According to r²SCAN on HSE06 geometries, a Si atom occupying an Al lattice site next to a Cl atom occupying an O lattice site in α-aluminum(III) oxide (charge +1, spin 1/2, about C1 symmetry, nucleus: O with 1 Si at 1.73 Å and 3 Al at 1.87 to 2.18 Å, 1.73 Å from the atom with the most spin) (remark: this charge is never the stable one) has a ¹⁷O quadrupole coupling constant of -3.32 MHz and a spin-up minus spin-down electron count in the atom's Voronoi cell of 0.046 electrons.